Computed values

A 2D form of chromium(III) oxychloride (CrOCl) (+1% in-plane uniaxial strain perpendicular to the shortest lattice vector, other dimensions fixed) was studied in LAK, where its theoretical VBM–CBM gap equals 1.90 eV. RbCuWO4 (rubidium copper tungsten oxide) (I-4, tetragonal) (-3% equibiaxial strain in (001)) was studied in hybrid DFT (HSE06), where its theoretical VBM–CBM gap equals 3.20 eV. Within hybrid DFT (HSE06), Na4LiI5 (sodium lithium iodide) (R-3m, rhombohedral) (-2% equibiaxial strain in (11-20)) is found to have a theoretical VBM–CBM gap of 4.67 eV. the Pd-Al compound PdAl2 (Fm-3m, cubic) (at 16 GPa) was studied in HISS+SOC, where its theoretical VBM–CBM gap equals 0.00 eV. AlGaSe3 (aluminum gallium selenide) (Pmm2, orthorhombic) was studied in DFT-PBEsol, where its theoretical VBM–CBM gap equals 0.76 eV. neodymium disulfide (NdS2) (P2_1/c, monoclinic) was studied in hybrid DFT (HSE06), where its theoretical VBM–CBM gap equals 0.69 eV. Ba2MnMoO6 (barium manganese molybdenum oxide) (Fm-3m, cubic) was studied in hybrid DFT (HSE06) (remark: doubtful: the result may owe much to the strain of another method's geometry), where its theoretical VBM–CBM gap equals 0.47 eV. Within hybrid DFT (HSE06), Hg2Mg5S4Se3 (R3m) (+3% biaxial strain in the (11-20) plane) is found to have a theoretical VBM–CBM gap of 0.99 eV. the Li-Ca-Hg-Sn compound LiCa5Hg5Sn (Imm2, orthorhombic) was studied in hybrid DFT (HSE06), where its theoretical VBM–CBM gap equals 0.00 eV. Within hybrid DFT (HSE06), KInI3 (potassium indium iodide) (R-3, rhombohedral) is found to have a theoretical VBM–CBM gap of 1.21 eV. InLaTeSe (R3m, rhombohedral) (at the lattice parameters of SmInTeSe) was studied in mTASK, where its theoretical VBM–CBM gap equals 0.66 eV. Ni3SbI3 (Pm) was studied in DFT (r2SCAN), where its theoretical VBM–CBM gap equals 0.00 eV.